HSE06 run on monoclinic LaZn3In intermetallic [C2/m], Cd_Zn (4-fold site), 1 in every 18 substituted finished: substitutional energy = 0.0 eV
HSE06 run on rhombohedral tantalum vanadium nitride (Ta2VN3) [R32] finished: polycrystalline transverse sound velocity = 4.607 km s⁻¹, θD^el = 704.1 K
SCAN+rVV10 run on NbW2Ta [Immm] finished: D(E) averaged from about 0.4 eV below to about 0.4 eV above EF = 0.710 states/eV per atom
SOGGA run on hexagonal CaPt2 intermetallic [P63/mmc], (10-10) facet, 13.9 Å thick layer finished: D(E) averaged from about 0.2 eV below to about 0.2 eV above EF = 0.645 states/eV per atom
optB86b-vdW run on rhombohedral ordered GeHf0.5Ti0.5O3 [R3m], neutral V_Ge (site 1 of 2), 40-site supercell, all Δμ = 0 relative to the elemental phases (remark: doubtful: it includes the strain energy of another functional's geometry) finished: energy of formation = 3.0 eV
HSE06 run on triclinic La6AsP2Te3 [P-1], neutral V_Te (site 1 of 2), 36-site supercell, all Δμ = 0 relative to the elemental phases (remark: doubtful: it includes the strain energy of another functional's geometry) finished: energy of formation = 4.2 eV
r2SCAN run on FeRh4PtGa2 [P4/mmm] finished: magnetization M = 0.6 Bohr magnetons per atom
rVV10 run on monoclinic cobalt nickel sulfide (Co3NiS8) [C2/m] finished: mean atomic volume = 16 Å³/atom
MACE-MPA-0 (machine-learned potential) run on rhombohedral Ga3Al4P2As5 [R3m], neutral Al_Ga (site 1 of 3), 56-site supercell, all Δμ = 0 relative to the elemental phases finished: energy of formation = -0.3 eV
HSE06 run on monoclinic yttrium copper tungsten oxide (YCuW2O8) [P2/c], Ni_Cu, 1 in every 4 substituted finished: calculated max. energy gap near EF = 0.943 eV, calculated E_gap (HOMO-LUMO) = 0.856 eV, total magnetic moment per cell = 1 μ_B, largest local magnetic moment (spin contribution) = 1.027 μ_B
HSE06 run on cubic ordered Ba0.5Sr0.5Mg2 [F-43m], neutral V_Mg, 24-site supercell, all Δμ = 0 relative to the elemental phases (remark: doubtful: it includes the strain energy of another functional's geometry) finished: energy of formation = 0.9 eV
HISS run on cubic perovskite BaNbO3 [Pm-3m], Zn_Nb, 1 in every 8 substituted (remark: doubtful) finished: D(E) averaged from about 0.4 eV below to about 0.4 eV above EF = 0.101 states/eV per atom